First-principles data

formula	space group	case	functional	remark	defect formation energy [eV]
Ti9VSi6	P312	neutral Ti self-interstitial, vs. pure elements, 32 atoms/cell	BLYP	doubtful: it includes the strain energy of another functional's geometry	3.13
Sr3MgP	Pm-3m	neutral antisite Mg on the Sr sublattice, vs. pure elements, 40 atoms/cell	DFT (LDA)	doubtful: it includes the strain energy of another functional's geometry	1.32
SnGe11	P31m	neutral Ge vacancy (site 3 of 5), 36-atom cell, Ge-rich	DFT (LDA)	doubtful: it includes the strain energy of another functional's geometry	2.05
Cu7Ge	Fm-3m	neutral Cu vacancy defect (next to 12 Cu), 32-atom host supercell, Ge-rich regime	PET-MAD-S 1.6 (machine-learned potential)	-	0.95
ZnBi2O6	P-31m	neutral Bi interstitial, 27-atom cell, from the pure elements	MACE-MPA-0 (machine-learned potential)	doubtful: the cells may differ in a second way, such as a distortion that only some of them made, so their differences needn't come from the stated change	-4.45
TiNi2Cu	P4/mmm	neutral antisite Ti on the Ni sublattice, vs. pure elements, 32 atoms/cell	PET-OMat-S (machine-learned potential)	-	1.19
VTiTaC3	P3m1	neutral Ti vacancy defect, vs. pure elements, 24 atoms/cell	DFT (PBEsol)	-	7.05
GaAl3N3P	Cm	neutral O in an interstitial position, vs. pure elements, 32 atoms/cell	MACE-MPA-0+D3(BJ) (machine-learned potential)	-	-1.68
ZrTiPd2Cu2Al2	P-4m2	neutral antisite Cu on the Pd sublattice, vs. pure elements, 32 atoms/cell	DFT (r2SCAN)	-	0.90
Sr3Bi2S4Te2	R-3m	neutral S vacancy (next to 6 Sr), 33-atom cell, from the pure elements	rVV10	-	5.08
Au9AgIn2	P4/mmm	neutral Au vacancy defect (site 4 of 4), vs. pure elements, 24 atoms/cell	DFT (r2SCAN)	-	0.37
AgCu4Zn8	C2/m	neutral H in an interstitial position, vs. pure elements, 26 atoms/cell	hybrid DFT (HSE06)	doubtful: it includes the strain energy of another functional's geometry	0.94
YAg6Al4	P-6m2	neutral Ag interstitial, 33-atom cell, from the pure elements	DFT (PBEsol)	-	1.66
Zn3STe2	C222	neutral Zn self-interstitial, vs. pure elements, 24 atoms/cell	AM05	doubtful: it includes the strain energy of another functional's geometry	1.72
Zr10In3Bi3	P-62m	neutral Zr vacancy defect (8-fold site), vs. pure elements, 32 atoms/cell	hybrid DFT (HSE06)	doubtful: it includes the strain energy of another functional's geometry	1.89
Ca2Pt4CuSi3	P-4m2	neutral antisite Cu on the Si sublattice (4-fold site), vs. pure elements, 30 atoms/cell	DFT (PBEsol)	-	1.17